| Formula | Space group | Theory | Largest atomic moment [μB] | Magnetisation [T] |
|---|---|---|---|---|
| TcTiSr3O7 | I4mm, #107 | r²SCAN+U | 1.44 | 0.00 |